Computed values

* orthorhombic Ga2SeTe2 (Imm2): PET-MAD-S 1.6 (machine-learned potential) softest optical mode frequency at q = 0 (negative if unstable) 56.99 cm-1, Tr(κL)/3 at 300 K 5.760 W/mK, lattice thermal conductivity (κxx + κyy + κzz)/3 at 300 K with one isotope per element 5.901 W/mK
* tetragonal Al2ZnCo3 (P4/mmm): DFT-PBEsol volume per atom 11.2 Å3/atom